r2SCAN predicts that the (100) surface of CaFeGe2Mn (space group I-4m2, #119) (t_film = 3.9 Å) (remark: doubtful: it includes the strain energy of another functional's geometry) has a γ_surf of 1.26 J m⁻².
LDA predicts that the (010) surface of Ag2Al (space group P2_1/m, #11) (t_film = 7.5 Å) (remark: doubtful: it includes the strain energy of another functional's geometry) has a γ_surf of 1.25 J m⁻².
r2SCAN gives the (11-20) surface of GeSi8C (space group R3m) (7.4 Å film) (remark: doubtful: it includes the strain energy of another functional's geometry) a γ_surf of 1.22 J m⁻².
HSE06 predicts that the (001) surface of Au5Ag6Cu (space group Immm) (6.0 Å film) (remark: doubtful: it includes the strain energy of another functional's geometry) has a γ_surf of 0.90 J m⁻².
r2SCAN predicts that the (001) surface of SrCaInN (space group Cmcm) (7.4 Å film) has a γ_surf of 0.66 J m⁻².
optB88-vdW predicts that the (111) surface of IrRh3 (space group Pm-3m, #221) (t_film = 10.9 Å) (remark: doubtful: it includes the strain energy of another functional's geometry) has a γ_surf of 2.37 J m⁻².
HSE06 gives the (100) surface of AgO4VZn (space group I-4, #82) (t_film = 7.6 Å) a γ_surf of 0.44 J m⁻².
GAM predicts that the (010) surface of Hf5Ru6Zr (space group Cmmm, #65) (t_film = 13.6 Å) (remark: doubtful: it includes the strain energy of another functional's geometry) has a γ_surf of 2.75 J m⁻².
r2SCAN gives the (010) surface of Pb5S2SeTe2 (space group Imm2, #44) (t_film = 9.3 Å) a γ_surf of 0.22 J m⁻².
HISS gives the (100) surface of Nb3Ru4Cu (space group I4/mmm) (8.8 Å film) (remark: doubtful: it includes the strain energy of another functional's geometry) a γ_surf of 2.95 J m⁻².
PET-MAD-S 1.6 (machine-learned potential) gives the (110) surface of AlNb2Ta (space group P4/mmm, #123) (t_film = 7.2 Å) a γ_surf of 2.26 J m⁻².
HSE06 predicts that the (001) surface of GeMnSc (space group I4/mmm, #139) (t_film = 20.1 Å) (remark: doubtful: it includes the strain energy of another functional's geometry) has a γ_surf of 1.17 J m⁻².
HSEsol gives the (100) surface of GaHfPdRu (space group I-4m2, #119) (t_film = 10.5 Å) (remark: doubtful: it includes the strain energy of another functional's geometry) a γ_surf of 2.32 J m⁻².
LDA predicts that the (100) surface of Cu2Sr2Zn (space group Immm, #71) (t_film = 6.3 Å) (remark: doubtful: it includes the strain energy of another functional's geometry) has a γ_surf of 0.83 J m⁻².
PBEsol predicts that the (001) surface of MnTa2 (space group I4/mmm, #139) (t_film = 4.8 Å) has a γ_surf of 3.31 J m⁻².
PBEsol gives the (001) surface of GePt2Y (space group Pnma, #62) (t_film = 8.3 Å) a γ_surf of 1.47 J m⁻².